First-principles data

| Compound | Symmetry | Case | Theory | Remark | E_surf [J/m²] | experimental value |
|---|---|---|---|---|---|---|
| cubic Ru | Fm-3m, cubic | (110) slab, 8.1 Å film | DFT-PBE | - | 2.78 | - |
| rhombohedral RuRh | R-3m, rhombohedral | (11-20) slab, 5.4 Å film | MACE-MPA-0 (machine-learned potential) | - | 2.62 | - |
| rhombohedral NaYS2 | R-3m, rhombohedral | (11-20) slab, 8.0 Å film | optB88-vdW | doubtful: it includes the strain energy of another functional's geometry | 0.99 | - |
| GeCo | Pm-3m | (110) surface, 4.1 Å film | DFT-PBE | - | 0.81 | - |
| orthorhombic W2Mo | Cmme, orthorhombic | (110) slab, 3.8 Å film | DFT-PBEsol | doubtful: it includes the strain energy of another functional's geometry | 3.65 | - |
| orthorhombic AuCuAl4 | Cmme, orthorhombic | (110) slab, 8.8 Å film | DFT (LDA) | doubtful: it includes the strain energy of another functional's geometry | 1.09 | - |
| rhombohedral ordered Ga0.8Al0.2P | R3m, rhombohedral | (11-20) slab, 7.6 Å film | DFT (LDA) | - | 1.01 | - |
| trigonal MgGeN2 | P3m1, trigonal | (11-20) slab, 9.6 Å film | DFT (r2SCAN) | - | 1.21 | - |
| trigonal TaNbC | P3m1, trigonal | (11-20) slab, 4.7 Å film | DFT-PBE | - | 3.16 | - |
| β-Co | - | (111) slab, 22.0 Å film | LDA (VWN) | doubtful: it includes the strain energy of another functional's geometry | 2.72 | Co (Fm-3m): mean surface energy = 1.95 J/m² (solid-vapour, near melting point) |
| rhombohedral CoAg | R-3m, rhombohedral | (10-10) slab, 4.7 Å film | DFT-PBE | - | 1.06 | - |
| NiPt | P-6m2 | (11-20) surface, 8.0 Å film | AM05 | doubtful: it includes the strain energy of another functional's geometry | 2.58 | - |
| tetragonal CrAu4 | I4/m, tetragonal | (110) slab, 9.2 Å film | RPBE | - | 1.10 | - |
| orthorhombic HfTiCSi | Pmc21, orthorhombic | (010) slab, 9.6 Å film | DFT (r2SCAN) | doubtful: it includes the strain energy of another functional's geometry | 2.13 | - |
| theta-Al2O3 | C2/m | (100) surface, 11.6 Å film | rigid-ion Morse (force field) | - | 1.72 | Al2O3 (phase not stated): mean surface energy = 0.905 J/m² (polycrystal) |
| VNiF | R3m | (11-20) surface, 3.9 Å film | DFT-PBE | - | 1.26 | - |
| orthorhombic TaMo | Cmmm, orthorhombic | (100) slab, 9.6 Å film | DFT-PBE | doubtful: it includes the strain energy of another functional's geometry | 3.24 | - |
| rhombohedral LiCdO2 | R-3m, rhombohedral | (11-20) slab, 4.8 Å film | vdW-DF-C09 | doubtful: it includes the strain energy of another functional's geometry | 1.34 | - |
| orthorhombic CoPdGe2 | Pmn21, orthorhombic | (100) slab, 10.2 Å film | DFT (r2SCAN) | doubtful: it includes the strain energy of another functional's geometry | 1.54 | - |
| orthorhombic SrCu2O3 | Cmmm, orthorhombic | (100) slab, 7.8 Å film | DFT (LDA) | doubtful: it includes the strain energy of another functional's geometry | 1.23 | - |
| gamma-TiAl | P4/mmm, tetragonal | (110) slab, 6.0 Å film | DFT (r2SCAN) | doubtful: it includes the strain energy of another functional's geometry | 1.84 | - |
| orthorhombic YAlSi | Cmcm, orthorhombic | (100) slab, 6.0 Å film | AM05 | doubtful: it includes the strain energy of another functional's geometry | 1.49 | - |
| rhombohedral In2Ga3PAs4 | R3m, rhombohedral | (11-20) slab, 8.2 Å film | DFT (r2SCAN) | - | 0.63 | - |
| WZrSi2 | Pmc21 | (010) surface, 5.0 Å film | optB88-vdW | doubtful: it includes the strain energy of another functional's geometry | 1.83 | - |